Calculated properties

compound; symmetry; system; method; remark; result
Sc₄Pt₂PdCu; R-3m; -; LDA; -; density of states within about 0.2 eV of the Fermi level 0.661 states/eV per atom
MnFeCo3PtNi2; P2/m; -; PBEsol; -; "density of states within about 0.2 eV of the Fermi level 1.132 states/eV per atom; spin polarisation near the Fermi level -14.04 %; largest spin moment on one atom 2.932 μB"
Fe₄Pt₃Pd; C2/m; -; HSE06; -; "density of states within about 0.2 eV of the Fermi level 0.377 states/eV per atom; spin polarisation near the Fermi level -48.71 %; largest spin moment on one atom 3.455 μB"
Hf₂VSe₃Te₃; P3m1; -; rev-vdW-DF2; -; "density of states within about 0.2 eV of the Fermi level 0.447 states/eV per atom; spin polarisation near the Fermi level 53.17 %; largest spin moment on one atom 1.343 μB"
CeCu₂Si₂; I4/mmm; -; MS2; -; density of states within about 0.2 eV of the Fermi level 1.053 states/eV per atom
ZrW2C2; Immm; -; AM05; -; density of states within about 0.2 eV of the Fermi level 0.487 states/eV per atom
TaNb₃B₄; Pm-3m; +1.6% uniaxial strain along [110], other dimensions held; r²SCAN+D3(BJ); -; "density of states within about 0.2 eV of the Fermi level 0.211 states/eV per atom; energy relative to the unstrained cell 4.296 meV/atom; uniaxial stress, positive in tension 7.006 GPa"
BaSrMgGa₂As₄; Cm; -; PBEsol+D3(BJ); doubtful; density of states within about 0.2 eV of the Fermi level 0.129 states/eV per atom